First-principles data

At the HSE06-D3//r²SCAN+rVV10 level, SiH₂ on clean Si(100)-p(2×2) with buckled dimers (molecular adsorbate, areal density 0.85 nm⁻²) (remark: the same calculation in r2SCAN+rVV10 missed its lab check) shows an adsorption energy E_ads (negative = exothermic) of -3.67 eV. At the r²SCAN+rVV10 level, Al(NMe2)3 adsorbed on bare Ge(100), with buckled dimers (p(2×2)) (molecular adsorbate, areal density 0.78 nm⁻²) (remark: this method missed its lab check; counts from the monomer, though the vapour can be largely dimers) shows an adsorption energy E_ads (negative = exothermic) of -2.78 eV. According to RPBE-D3//r²SCAN+rVV10, Mo(CO)₆ on beta-Si₃N₄ (0001) having 6.0 NH₂/nm² plus 6.0 NH/nm² (molecular adsorbate, areal density 0.67 nm⁻²) (remark: not checked against measurements) has an adsorption energy E_ads (negative = exothermic) of -0.42 eV. At the ωB97M-V//r²SCAN+rVV10 level, SiH₄ adsorbed on amorphous SiO₂ with 4.1 F per nm² (molecular adsorbate, areal density 0.69 nm⁻²) (remark: not checked against measurements; one small patch, and a learned potential made the glass; the surface is metastable, as it has a lower form) shows an adsorption energy E_ads (negative = exothermic) of -0.31 eV. According to ωB97M-V//r²SCAN+rVV10, amorphous Al₂O₃ bearing 7.2 OH per nm², with adsorbed H₂O₂ (molecular adsorbate, areal density 0.90 nm⁻²) (remark: not checked against measurements; one small patch, and a learned potential made the glass; the surface is metastable, as it has a lower form) has an adsorption energy E_ads (negative = exothermic) of -1.24 eV. According to optB88-vdW//rev-vdW-DF2, Si₂H₆ adsorbed on F-precovered Mo(110) with 10.7 F atoms per nm² (cell cross-section 1.12 nm^2) (remark: the same calculation in rev-vdW-DF2 missed its lab check on clean surfaces; the layer rearranges into a higher form than its reference, and a lower one may exist; an adsorbed state may be short-lived; it may split as it lands; the layer has a lower arrangement that the search missed) has an E_ads (negative if bound) of -0.68 eV. At the r²SCAN+rVV10 in VASP level, pyridine adsorbed on hydroxylated monoclinic HfO2(-111), with 2.3 terminal OH and 2.3 bridging OH per nm² (molecular adsorbate, areal density 0.76 nm⁻²) (remark: not checked against measurements) shows an adsorption energy E_ads (negative = exothermic) of -1.49 eV. According to optB88-vdW//rev-vdW-DF2, N2H4 adsorbed on Ru(0001) precovered with 0.6 cymene per nm² (1.59 nm² cell, cymene: p-cymene) (remark: the same calculation in rev-vdW-DF2 missed its lab check on clean surfaces) has an E_ads (negative if bound) of -1.42 eV. According to RPBE-D3//r²SCAN+rVV10, BMe3 adsorbed on hydroxylated monoclinic ZrO2(-111), with 4.5 bridging OH per nm² (molecular adsorbate, areal density 0.75 nm⁻²) (remark: not checked against measurements; a bond of the surface opens) has an adsorption energy E_ads (negative = exothermic) of -0.72 eV. At the rev-vdW-DF2 level, HF adsorbed on TiN(111), with a full layer of NH in the places of the next N (coverage 1.08 per nm², intact) (remark: not checked against measurements; an idealized termination) shows an adsorption energy E_ads (negative = exothermic) of -0.42 eV. At the r²SCAN+rVV10 level, NH₂/hydroxylated bixbyite In₂O₃(111), bridging OH density 3.4 nm⁻² (molecular adsorbate, areal density 0.56 nm⁻²) (remark: not checked against measurements; a self-trapped state could be lower; the gap nearly closes, so it's sensitive to the cell and method; a bond of the surface opens) shows an adsorption energy E_ads (negative = exothermic) of -0.93 eV. At the RPA+rSE@PBEsol//r²SCAN+rVV10 level, HF adsorbed on GaN(0001), with NH2 on three in four of the top Ga atoms and NH3 on the rest (coverage 0.95 per nm², intact) (remark: not checked against measurements; the slab has an unscreened polarization field; at best metastable, as a reacted form is lower in r2SCAN+rVV10) shows an adsorption energy E_ads (negative = exothermic) of -0.42 eV.